{"compound": "Ca4Pb3Sn", "space_group": "P4/mmm", "system": "partner: GaN(10-10)", "method": "r²SCAN+rVV10 with HSE06's edges", "electron Schottky barrier in contact with GaN(10−10) from r2SCAN+rVV10 using HSE06 band edges [eV]": 1.40, "ΦBp at the GaN(10−10) interface (r2SCAN+rVV10, HSE06 band edges) [eV]": 1.85}
{"compound": "Ti3N2", "space_group": "Immm", "system": "partner: GaN(10-10)", "method": "r²SCAN+rVV10 with HSE06's edges", "electron Schottky barrier in contact with GaN(10−10) from r2SCAN+rVV10 using HSE06 band edges [eV]": 1.47, "ΦBp at the GaN(10−10) interface (r2SCAN+rVV10, HSE06 band edges) [eV]": 1.78}
{"compound": "Ca4Pd3Pt", "space_group": "P4/mmm", "system": "partner: GaN(10-10), face: (0 0 1)", "method": "r²SCAN+rVV10 with HSE06's edges", "electron Schottky barrier in contact with GaN(10−10) from r2SCAN+rVV10 using HSE06 band edges [eV]": 1.65, "ΦBp at the GaN(10−10) interface (r2SCAN+rVV10, HSE06 band edges) [eV]": 1.59}
{"compound": "TaB", "space_group": "Cmcm", "system": "partner: GaN(10-10)", "method": "r²SCAN+rVV10 with HSE06's edges", "electron Schottky barrier in contact with GaN(10−10) from r2SCAN+rVV10 using HSE06 band edges [eV]": 1.22, "ΦBp at the GaN(10−10) interface (r2SCAN+rVV10, HSE06 band edges) [eV]": 2.03}